First-principles data

When CaLa2Si2 (P4/mbm, tetragonal) is calculated with r2SCAN+rVV10, the ΔHf is -0.76 eV/atom.

When Sr2Pb3F10 (R-3m) is calculated with r2SCAN+rVV10, the ΔHf is -3.26 eV/atom.

We ran PBE on ZrReAl (Cmcm) and found that its ΔHf is -0.47 eV/atom.

When InF (indium monofluoride) (P4/nmm, tetragonal) is calculated with r2SCAN+rVV10, the ΔHf is -1.87 eV/atom.

We ran r2SCAN+U on FeMo2O6 (P42/mnm) and found that its ΔHf is -1.92 eV/atom.

When Ga3MnO6 (C2/m, monoclinic) is calculated with r2SCAN, the ΔHf is -2.02 eV/atom.

When Cu4DyPb (F-43m, cubic) is calculated with r2SCAN, the ΔHf is -0.14 eV/atom.

We ran HSEsol on As7LiRb2 (Cm, monoclinic) and found that its ΔHf is -0.35 eV/atom.

Experiment gives As2O3 (claudetite (monoclinic), P21/c) a formation enthalpy of -655.67 kJ/mol, or -1.3591 eV/atom (298 K). We ran HSE06+D3 on As2O3 (diarsenic trioxide) (I-43d, cubic) and found that its ΔHf is -1.10 eV/atom.

We ran r2SCAN on InNTeZn (Pna21, orthorhombic) and found that its ΔHf is -0.24 eV/atom.

When TmAgTe2 (P3m1) is calculated with r2SCAN+rVV10, the ΔHf is -1.01 eV/atom.

When ScPt6Be3 (P63mc) is calculated with r2SCAN, the ΔHf is -0.66 eV/atom.